Simulation summary

With r2SCAN, we obtain for NiPt₃Ge₄ (Pm) a mean Bader charge (Ni) of -0.01 e, a mean Bader charge (Pt) of -0.68 e and a mean Bader charge (Ge) of 0.51 e.